1. BN (F-43m, no. 216), magnesium-on-boron substitution (Mg_B), charge 0, spin 1/2, about C3v symmetry, nucleus: B with 4 N at 1.50 to 1.59 Å, 3.23 Å from the atom with the most spin, mean of 6 alike: r²SCAN on HSE06 geometries (remark: in a test radical the isotropic part was over 25% off the all-electron value) isotropic component of the boron-11 hyperfine interaction -2.28 MHz, axial part b of the boron-11 hyperfine tensor (where A∥ = a + 2b) 0.28 MHz